DFT results

formula & symmetry & system & method & result \\
\hline
Cs2PbMgTe4 & I-42m & - & r2SCAN+rVV10 & ΔE$_{f}$ -0.87 eV/atom \\
ordered WSe$_{1.5}$S$_{0.5}$ & #160 & - & r2SCAN+rVV10 & net magnetic moment μ 0.00 μB per atom \\
Sn6I5Cl7 & Pmn21 & carriers: electrons & HSE06 with spin-orbit coupling where it matters, over all directions & CBM effective mass 0.59 m₀ \\
Be2 Ca1 O3 & #189 & - & HSE06 & net magnetic moment μ 0.00 μB per atom \\
beta-GaSe & P63/mmc & - & r2SCAN with independent particles and HSE06's gap, where absorption reaches 1 per μm & threshold energy hν for an absorption coefficient of 1 per micron 1.94 eV \\
Al3 Ge2 Sb3 & #160 & temperature: 300 & HSE06 & phonon thermal conductivity in the direction of highest conductivity at 300 K from HSE06 Boltzmann transport calculations 32.26 W m⁻¹ K⁻¹; isotopically pure mean κ$_{L}$ at 300 K (HSE06, BTE) 31.39 W m⁻¹ K⁻¹; four-phonon contribution to the total scattering rate of heat-carrying phonons at 300 K (HSE06) 13 %; κ-weighted median phonon MFP (HSE06, BTE, 300 K) 239.9 nm; 300 K lattice thermal conductivity (LTC) along a from the Peierls–Boltzmann equation using HSE06 32.26 W m⁻¹ K⁻¹; lattice thermal conductivity κ$_{b}$ at 300 K from HSE06 BTE calculations 32.26 W m⁻¹ K⁻¹ \\
Li5 O5 Ta1 & #12 & - & r2SCAN & bulk elastic modulus 110 GPa \\
Fe2 O8 W3 & #9 & - & r2SCAN+U & largest site-resolved magnetic moment 3.43 μ_B; magnetic polarization J 0.00 T; energy gain of the FM state over the most stable alternative spin configuration -9 meV per magnetic atom \\